r2SCAN on r2SCAN+rVV10 geometries gives a C atom (bonded to 3 H and C) of intact adsorbed HexSH on dried amorphous SiO2, with strained, exposed Si and 1.4 free OH per nm² (coverage 0.69 per nm²) (remark: one small patch, and a learned potential made the glass; the surface is metastable, as it has a lower form) a ground-state partial charge on C from Bader analysis of 0.02 e, a Bader charge on C in the core-hole state, including the charge of the hole of -1.08 e and an increase in the adsorbate's Bader electron population with the core hole (an overestimate of the charge transfer) of 0.04. r2SCAN on r2SCAN+rVV10 geometries predicts that a C atom (bonded to 2 H, C and S) of intact adsorbed EtSH on F/a-Al$_2$O$_3$ at 7.2 F atoms nm⁻² (adsorption density 0.90 nm⁻²) (remark: one small patch, and a learned potential made the glass; the surface is metastable, as it has a lower form; a bond of the surface opens) has a ground-state partial charge on C from Bader analysis of -0.09 e, a Bader charge on C in the core-hole state, including the charge of the hole of -1.09 e and an increase in the adsorbate's Bader electron population with the core hole (an overestimate of the charge transfer) of 0.10. r2SCAN on r2SCAN+rVV10 geometries predicts that a C atom (in C6H18HfN3; bonded to 3 H and N; one of 6 alike) of the adsorbed product of the step N-H* + Hf(NMe2)4 → N-Hf(NMe2)3* + HNMe2 on aminated monoclinic HfO$_2$(001) (bridging NH$_2$: 3.8 nm⁻², bridging OH: 3.8 nm⁻²) (adsorption density 0.95 nm⁻²) (remark: the surface is metastable, as it has a lower form; the product may have lower forms) has a ground-state partial charge on C from Bader analysis of 0.33 e, a Bader charge on C in the core-hole state, including the charge of the hole of -0.75 e, an increase in the adsorbate's Bader electron population with the core hole (an overestimate of the charge transfer) of 0.12 and a spread of the C 1s initial-state shifts across like atoms (highest minus lowest) of 0.41 eV. r2SCAN on r2SCAN+rVV10 geometries predicts that a C atom (bonded to 2 H, C and Se; one of 2 alike) of gaseous diethylselenium (SeEt2) (free molecule) has a ground-state partial charge on C from Bader analysis of -0.16 e and a Bader charge on C in the core-hole state, including the charge of the hole of -1.10 e. r2SCAN on r2SCAN+rVV10 geometries predicts that a C atom (bonded to H, 2 C and Ru; one of 4 alike) of intact adsorbed tricarbonyl(1,3-cyclohexadiene)ruthenium on clean Ru(0001) (adsorption density 0.99 nm⁻²) (remark: at best metastable, as a reacted form is lower) has a ground-state partial charge on C from Bader analysis of -0.10 e and a spread of the C 1s initial-state shifts across like atoms (highest minus lowest) of 0.33 eV. r2SCAN on r2SCAN+rVV10 geometries gives a C atom (bonded to H, 2 C and Ru, and to Mo of the surface; one of 2 alike) of intact adsorbed RuCp2 on bare Mo(110) (coverage 0.89 per nm²) (remark: partly dissociated, with a bond stretched by over 18%) a ground-state partial charge on C from Bader analysis of -0.23 e, a Bader charge on C in the core-hole state, including the charge of the hole of -1.20 e and an increase in the adsorbate's Bader electron population with the core hole (an overestimate of the charge transfer) of 0.81. r2SCAN on r2SCAN+rVV10 geometries gives a C atom (in C4H13NSi2; bonded to 3 H and Si; one of 4 alike) of reacted SiMe3(NHSiMe3) (split into C4H13NSi2 (on Ir) and 2 × CH3 (on Ir)) on clean Ir(111) (adsorption density 0.98 nm⁻²) (remark: other products may be lower) a ground-state partial charge on C from Bader analysis of -0.62 e and a spread of the C 1s initial-state shifts across like atoms (highest minus lowest) of 0.15 eV. r2SCAN on r2SCAN+rVV10 geometries predicts that a C atom (bonded to 2 C and N) of intact adsorbed aniline on bare Si(100), with buckled dimers (p(2×2)) (coverage 0.85 per nm²) has a ground-state partial charge on C from Bader analysis of 0.33 e.